Simulation summary

crystal	symmetry	case	method	remark	result
an O vacancy with added F near the interface of orthorhombic Hf0.5Zr0.5O2(100) on amorphous SiO2	-	5.7 Å into the amorphous SiO2 from interface 1	r2SCAN	one site in one model; one charge is only metastable; the same calculation in HSE06 missed its lab check	transition level above valence band of orthorhombic Hf0.5Zr0.5O2 (0/-1) 4.51 eV
the reaction Ir(C2H4)2(acac)* → Ir(C2H4)2* + acac* on Ir(111) precovered with 15.5 Zn per nm²	-	1.61 nm² cell, acac: acetylacetonate	rev-vdW-DF2	this method missed its lab check on clean surfaces' barriers; the barrier may be far too high, as the path may not begin at the reactant's lowest pose; the saddle is mainly another motion than the bond's breaking; it binds differently on the clean surface	energy of the transition state less that on the clean surface, both relative to the gas 1.86 eV
Ti2AlN	P63/mmc, #194	vacancy-mediated La diffusion, replacing aluminum, with an aluminum-site vacancy as its partner	PBEsol on r2SCAN geometries	not checked against measurements	solute-vacancy binding energy (positive if they attract) 1.05 eV
the reaction Al(Me-amd)I* → AlI* + Me-amd* on Al/Cu-terminated η2-CuAl(001) (axes b < c < a)	-	Me-amd: N,N'-dimethylacetamidinate	optB88-vdW//rev-vdW-DF2	this method puts whole depositions too far uphill	reaction energy (each species adsorbed separately) 0.39 eV
α-cristobalite SiO2(101) with 4.9 single silanols per nm²	-	band of the symmetric C-H stretch of CH3 bonded to Si (3 modes per cell) at the reacting site before the step O-SiMe3* + MoO2Cl2 → O-MoO2Cl* + SiMe3Cl (earlier: SiMe3(NMe2) binds at O-H and loses NMe2 as HNMe2), 1.6 nm² cell	PBEsol	-	mean length of the stretching bonds 1.104 Å
adsorbate-free W(110)	-	O atom (bonded to O) of intact adsorbed O2, surface coverage 0.88 nm⁻²	r2SCAN ΔSCF on r2SCAN+rVV10 geometries	not checked against measurements; at best metastable, as a reacted form is lower	core-level O 1s binding-energy shift (relative to O bonded to 2 H in gaseous H2O, after adding the adsorbate-free surface's work function) -4.84 eV; initial-state part of the O 1s shift (relative to O bonded to 2 H in gaseous H2O, after adding the adsorbate-free surface's work function) 1.16 eV; final-state (screening) part of the O 1s shift (relative to O bonded to 2 H in gaseous H2O, after adding the adsorbate-free surface's work function) -6.00 eV
4H-SiC	P63mc	Al on Si's site next to Al on Si's site, 4H polytype, charge -1, spin 1/2, on the hexagonal site of Si and the hexagonal site of Si, about Cs symmetry, nucleus: Si with 4 C at 1.85 to 1.90 Å, 3.57 Å from the atom with the most spin, mean of 4 alike	PBEsol on HSE06 geometries	the isotropic part lacks core polarization	isotropic ²⁹Si hyperfine coupling a 6.68 MHz; axial ²⁹Si hyperfine coupling b (A∥ = a + 2b) 0.13 MHz
silicon	-	Se–H complex (Se_Si–H_i), charge 0, spin 1/2, about C3v symmetry, nucleus: Si with 1 H at 1.53 Å and 3 Si at 2.33 Å, 4.59 Å from the atom with the most spin	r2SCAN on HSE06 geometries	the cell is far too small for this state; the isotropic part lacks core polarization	isotropic ²⁹Si hyperfine coupling a -32.3 MHz; axial ²⁹Si hyperfine coupling b (A∥ = a + 2b) -0.01 MHz
amorphous indium gallium zinc oxide with an atomic ratio of In:Ga:Zn = 1:4:1	-	21 O atoms (those within 4 Å of the defect) at an O vacancy holding two H (charge 0; as two H on metals; the missing O was bonded to 2 Ga and 1 Zn; nearest metals Ga at 1.8 Å, Ga at 2.4 Å, Zn at 2.6 Å, Ga at 3.0 Å and Ga at 3.6 Å)	r2SCAN	not checked against measurements; a learned potential made the glass; includes a lasting rearrangement of the glass	mean initial-state O 1s binding-energy shift (relative to the same atoms without the defect) 0.07 eV
amorphous SnO2 network	-	reaction Sn-O + H2 → Sn-H + H-O of one molecule with one Sn-O bond, single representative site, originally r(Sn–O) = 2.03 Å, 6 O on the target Sn, 3 Sn on the leaving O, angles to the bond 107°/127°, molecule alongside prior to reaction	r2SCAN+rVV10	a learned potential made the glass	Bader charge of the attacked Sn 2.52 e; Bader charge of the leaving O -1.28 e; Bader charge of the molecule's attacking H 0.12 e; Bader charge of the transferred H -0.11 e
baddeleyite-type hafnium oxide	-	S–vacancy complex (SO–VO), 3-fold Hf-coordinated O site (mean distance 2.08 Å) and 3-fold Hf-coordinated O site (mean distance 2.08 Å), total magnetic moment 1 μB for q = +3 and 0 μB for q = +2, metastable configuration for q = +2	r2SCAN	it has rearranged away from the named sites; one charge is never the lowest (negative U); such barriers missed their lab check, and real ones can be far lower	classical capture barrier from the configuration-coordinate curves (electron capture at charge +3) 1.73 eV
Y2O3	Ia-3	bixbyite-type structure, in tension along [100], other stresses relaxed	r2SCAN	past the first instability in r2SCAN	strain energy (at 20% tensile strain) 312.3 meV/atom; strain energy (at 20.6% tensile strain) 331.8 meV/atom; strain energy (at 21.2% tensile strain) 352.0 meV/atom; strain energy (at 22.5% tensile strain) 392.0 meV/atom; strain energy (at 23.1% tensile strain) 411.6 meV/atom; strain energy (at 23.8% tensile strain) 430.3 meV/atom
amorphous LaAlO3 network	-	reaction Al-O + NH3 → Al-NH2 + H-O of one molecule with one Al-O bond, final state for a typical Al–O bond (1.76 Å), Al coordinated by 4 O, leaving O coordinated by 2 Al and 1 La, angles to the bond 120° and 134°	r2SCAN+rVV10	a learned potential made the glass; other bonds change too; the attacked bond doesn't fully break	Bader charge of the attacked Al 2.48 e; Bader charge of the leaving O -1.48 e; Bader charge of the molecule's N -1.58 e; Bader charge of the transferred H 0.62 e
amorphous indium gallium zinc oxide with an atomic ratio of In:Ga:Zn = 1:3:2	-	Zn atom (with a share of the trapped electrons; neighbours O at 1.94, 1.99 and 2.08 Å; nearest metal Zn at 2.43 Å; 4.3 Å from the defect) at an O vacancy holding one H (charge -1; as H on metal; the missing O was bonded to 2 Ga and 2 Zn; nearest metals Ga at 1.8 Å, Zn at 2.2 Å, Ga at 2.4 Å, Zn at 3.3 Å and Ga at 3.6 Å)	r2SCAN ΔSCF	not checked against measurements; a learned potential made the glass; metals trap two of the electrons, and in HSE06 such forms are almost never as stable as charge +1; without the cell's charged background, about 0.2 eV higher per unit of positive charge	core-level Zn 2p binding-energy shift (relative to its element's mean in the defect-free film) -0.26 eV
N2O adsorbed on Ru(0001) precovered with trimethylenemethane at 2.9 per nm²	-	1.02 nm² cell, tmm: trimethylenemethane	RPBE//rev-vdW-DF2	the same calculation in rev-vdW-DF2 missed its lab check on clean surfaces; an adsorbed state may be short-lived	change in adsorption energy from the clean surface (positive if weaker) 0.69 eV
ferroelectric orthorhombic (Pca2_1) ZrO2 with 3.12% uncompensated oxygen vacancies (per O site)	-	(111) film at +2% biaxial strain (Zr32O62 cell), homogeneous reversal with exchange of polar and spacer layer roles	LDA	not checked against measurements	switching barrier 31.6 meV per formula unit; energy of the reversed state relative to the start, with the dopants left in place 12.2 meV per formula unit; spontaneous polarization (half the charge switched along c) 52.8 μC/cm²